Simulation summary

| compound | symmetry | case | functional | remark | quadrupole coupling eQVzz/h of ¹⁴N [MHz] | net spin on the atom (in its Voronoi cell) [electrons] |
|---|---|---|---|---|---|---|
| β-Si3N4 | P63/m | As on Si's site, charge 0, spin 1/2, about Cs symmetry, nucleus: N with 2 Si at 1.73 Å and 1 As at 1.84 Å, 1.84 Å from the atom with the most spin | r²SCAN on HSE06 geometries | this charge is never the stable one | -3.02 | 0.068 |